Computed values

Tl interstitial in hydrogenated amorphous silicon nitride (a-SiN:H, 20 at.% H), q = +2, EF = Eg/2 above the VBM, average of the lowest-energy sites of all cells by r²SCAN+rVV10 on r²SCAN geometries (remark: not checked against measurements; the glass is a bond-switching model; charge or spin leaves the guest in some cells; the guest binds to a flaw of the glass in some cells) → solution energy relative to bulk Tl 3.10 eV, solution energy relative to a free Tl atom 0.74 eV
hole-induced peroxide defect (self-trapped holes, net charge +2) in amorphous In-Ga-Zn oxide of atomic ratio In:Ga:Zn = 1:1:2, Fermi level at the conduction band minimum, against the perfect film by HSE06 (remark: a learned potential made the glass; not checked against measurements, and a related check on crystals missed) → standard deviation over sites at the top of the valence band of the formation energy (charge +2) 0.20 eV
Ca2Pd2Cd (Immm, orthorhombic), relaxed using the r2SCAN functional, a the shortest axis and c the longest by r²SCAN + spin-orbit coupling + Boltzmann transport with a constant mean free path (remark: not checked against measurements) → [ρ(B) − ρ(0)]/ρ(0) (orbital, B ⊥ J, mean of three axes, Bλ = 100 T nm) 1.3 %, [ρ(B) − ρ(0)]/ρ(0) (orbital, B ⊥ J, mean of three axes, Bλ = 1000 T nm) 32 %, orbital magnetoresistance with field parallel to current (average of three axes, B times mean free path = 100 T nm) 0.59 %, orbital magnetoresistance with field parallel to current (average of three axes, B times mean free path = 1000 T nm) 12 %
RhCl3 + AlH(CH3)2 → RhHCl2 + Al(CH3)2Cl (gas-phase ligand exchange) by ωB97X-D3(BJ) → length of the new rhodium–hydrogen bond in the first reaction product 1.51 Å, Mayer bond order of the first product's new rhodium–hydrogen bond 0.94, partial atomic charge (Hirshfeld) on Rh in product 1 0.44 e, newly formed Al–Cl bond distance in product 2 2.11 Å, Al–Cl Mayer bond order in the second product (new bond) 1.14, Al Hirshfeld charge (product 2) 0.58 e
gas-phase dissociative ionization e⁻ + TiCpMe → TiMe⁺ + Cp + 2 e⁻ by PBE0-D3(BJ)//ωB97X-D3(BJ) (remark: not checked against measurements) → thermochemical onset at 0 K 10.65 eV
AlEt3 adsorbed on bare monoclinic ZrO2(-111), adsorbed without dissociation, 0.75/nm² by r²SCAN+rVV10 → shortest bond length between an C atom of the adsorbate and an Zr atom of the surface 2.68 Å, shortest bond length between an Al atom of the adsorbate and an O atom of the surface 1.79 Å, largest change in Al-C bond length on adsorption 0.135 Å, largest change in C-H bond length on adsorption 0.010 Å
HCl adsorbate on a bare diamond(100) slab, symmetric (2×1) dimer reconstruction, adsorbed without dissociation, 0.99/nm² by RPA+rSE@PBEsol//r²SCAN+rVV10 (remark: not checked against measurements; probably bound too strongly, as single excitations are large; at best metastable, as a reacted form is lower in r2SCAN+rVV10) → binding energy to the surface (negative if bound) -0.12 eV
nitrogen substituting for oxygen in amorphous InGaZnO4 generated with a cooling rate of 3 K/ps, oxygen site, original nearest neighbors: Zn 1.99 Å, In 2.03 Å, In 2.05 Å by HSE06 (remark: a learned potential made the glass; not checked against measurements, and a related check on crystals missed; one site in one model) → reaction energy for filling the oxygen vacancy with ½N2 (charge state 0 → -1, Fermi level at the CBM, negative if favorable) 1.06 eV, reaction energy for filling the oxygen vacancy with ½N2 (charge state +2 → -1, Fermi level at the CBM, negative if favorable) 0.18 eV